DFT results

crystal; case; functional; Mayer bond order of the longer additional C-Al bond between the two reactants; sum of Hirshfeld charges on the atoms of the first reactant [e]
reactant complex of the gas-phase ligand exchange Ru(EtCp)(dmpd) + AlCl3 → Ru(dmpd)Cl + Al(EtCp)Cl2; "singlet; dmpd: 2,4-dimethylpentadienyl"; ωB97X-D3(BJ); 0.14; 0.51